Pb$_2$SnV$_6$O$_{18}$ (R3m, no. 160)
functional: PBE+U
volume: 13 Å³ per atom